Simulation summary

## 3C-silicon carbide in F-43m, #216, silicon monovacancy (V_Si), net charge +2 e
r2SCAN results
remark: rough, as its electronic state depends on the k-points; a lower structure may have been missed; this charge state may not be the stable one
distance from the vacant site to C (the 4 nearest C): 2.11 Å